rev-vdW-DF2//r²SCAN+rVV10 run on fluorinated m-HfO2(-111) with 18.3 F/nm², reaction Hf(hfac)2* + F* + Hhfac(g) → Hf(hfac)3* + HF(g) at a top Hf atom (originally bonded to 6 F; already out on the surface, 6.3 Å from its lattice site), after surface restructuring, in a cell of 1.31 nm² (remark: not checked against measurements; crowded by its periodic images; the surface has many rebuilt forms, and lower ones may exist; the surface is metastable, as it has a lower form) finished: reaction energy of the ligand uptake step = 0.60 eV